Within HSE, orthorhombic PdIn₂ (010) [Fddd] (12.3-Å-thick slab) is found to have a work function φ of 3.98 eV.
Zinc substituting for lithium in monoclinic Li₂Ba₂ZrS₅ [C2/m] (1-in-6 replacement) was studied in HSE, where its calculated maximum bandgap in the neighbourhood of the Fermi energy equals 1.855 eV and its calculated gap between the highest occupied and lowest unoccupied levels equals 0.000 eV.
Sr substituting for Pb (6-fold site) in Pb3O4 [P42/mbc] (1 in 12) was studied in DFT-LDA, where its calculated gap between the highest occupied and lowest unoccupied levels equals 0.000 eV.
Within MS2, MgPbSSe [P-6m2] is found to have a reciprocal of the direction-averaged inverse hole effective mass of 0.345 m_e.
A neutral aluminum-on-rhodium antisite (site 1 of 3) in tetragonal La₂Rh₄Ga₃Al [P4̄m2] (30-atom simulation cell) was studied in GGA-PBEsol, where its density of electronic states g(E) within roughly 0.4 eV on either side of the Fermi level equals 0.633 states/eV per atom.
A neutral missing selenium atom (site 3 of 4) in rhombohedral BeCd₄SSe₄ [R3m] (40-atom simulation cell) was studied in PBEsol+D3, where its calculated maximum bandgap in the neighbourhood of the Fermi energy equals 0.944 eV and its calculated gap between the highest occupied and lowest unoccupied levels equals 0.944 eV.
Boron substituting for carbon (site 7 of 7) in tetragonal Hf₂Ta₄NbC₇ [I4mm] (doped with 14.3% boron) was studied in TPSS, where its density of electronic states g(E) within roughly 0.4 eV on either side of the Fermi level equals 0.294 states/eV per atom.
A neutral F interstitial in FrAgGeF6 [P312] (27-atom cell, from the pure elements) was studied in HSE (remark: doubtful: it includes the strain energy of another functional's geometry), where its defect formation enthalpy ΔHf equals -0.49 eV.
A neutral missing phosphorus atom (5-fold site) in hexagonal Sc₂Ru₁₂P₇ [P6̄] (42-atom supercell, elemental reference states) was studied in HSE (remark: doubtful: it includes the strain energy of another functional's geometry), where its defect formation enthalpy ΔHf equals 5.53 eV.
Within GGA-PBEsol, tetragonal MnFe₃CoNi (110) [P4mm] (5.2-Å-thick slab) (remark: doubtful) is found to have a maximum spin magnetic moment on a single atom of 3.293 μ_B.
Within SevenNet-l3i5 (machine-learned potential), a neutral missing selenium atom (site 3 of 8) in monoclinic ordered Sn₀.₅Ge₀.₅Se [Cm] (48-atom supercell, elemental reference states) is found to have a defect formation enthalpy ΔHf of 1.75 eV.
Within r²SCAN, Pd substituting for Ni (site 5 of 5) in Mn4Fe3Ni5 [Cm] (1 in 15) (remark: not the ground state) is found to have an a-axis lattice constant of 8.306 Å, a b of 3.662 Å, a lattice constant c of 10.37 Å, an average bond length at the dopant site (12 nearest neighbors) of 2.619 Å and a relative change in mean atomic volume of 1.315 %.
Within r²SCAN, germanium substituting for tin in monoclinic Au₇AgSn₂Sb₂ [C2/m] (1-in-8 replacement) is found to have a density of electronic states g(E) within roughly 0.4 eV on either side of the Fermi level of 0.353 states/eV per atom.
bct Sn (001) [I4/mmm] (16.9-Å-thick slab) was studied in MGGAC, where its density of electronic states g(E) within roughly 0.2 eV on either side of the Fermi level equals 0.487 states/eV per atom.
Magnesium substituting for calcium (site 1 of 2) in rhombohedral NaCa₂AgBr₆ [R3] (1-in-6 replacement) was studied in GW (G0W0 from r2SCAN), where its calculated maximum bandgap in the neighbourhood of the Fermi energy equals 5.335 eV and its calculated gap between the highest occupied and lowest unoccupied levels equals 5.335 eV.
Within HSE, tetragonal Hf₅AlPb₂ (101) [I4/mcm] (4.9-Å-thick slab) is found to have a density of electronic states g(E) within roughly 0.2 eV on either side of the Fermi level of 0.694 states/eV per atom.